## amorphous InGaZnO$_4$ cooled from the melt at 270 K/ps, O atom (bonded to 1 In and 2 Ga; 2.78 Å from the defect) at an O vacancy (charge +2; the missing O was bonded to 1 Ga and 2 Zn; nearest metals Zn at 2.2 Å, Zn at 2.4 Å, Ga at 2.5 Å, Ga at 2.7 Å and Ga at 2.7 Å)
r²SCAN results
remark: not checked against measurements; a learned potential made the glass; includes a lasting rearrangement of the glass; without the cell's charged background, about 0.2 eV higher per unit of positive charge; with the core hole its sign may differ
initial-state O 1s binding-energy shift (relative to its element's mean in the defect-free film): -0.34 eV
initial-state O 1s binding-energy shift (relative to the same atom without the defect): 0.08 eV